Simulation summary

[HSE06 on r2SCAN geometries] InGaZnO₄ in the amorphous phase, O atom (neighbours Ga at 1.89 Å (which has 4 O), Ga at 1.91 Å (4 O), Zn at 2.08 Å (4 O), Zn at 2.14 Å (4 O); 2.8 Å from the defect) at an O vacancy (charge 0; the missing O was bonded to 2 Ga and 1 Zn; nearest metals Ga at 1.3 Å, Zn at 1.9 Å, Ga at 2.5 Å, Ga at 3.1 Å and Zn at 3.4 Å) (remark: such values missed their lab check; a learned potential made the glass): ¹⁷O quadrupolar coupling constant C_Q = 4.27 MHz, asymmetry parameter of the nuclear quadrupole interaction = 0.38